Task: estimate the DFT-PBE result for Sr2BiTaO6 in Pmm2 (remark: doubtful).
Answer: directional harmonic mean hole mass ⟨1/mh*⟩⁻¹ 1.089 mₑ

Task: estimate the DFT-PBE result for PbCdSSe in P63mc.
Answer: lattice constant a 4.184 angstrom, lattice parameter c 15.66 angstrom, crystallographic density Dx 6.024 g/cm^3, mean distance to the closest neighbouring atom 2.694 angstrom, smallest first-neighbour distance of cadmium 2.585 angstrom and distance from Cd to its farthest first-shell neighbor 2.725 angstrom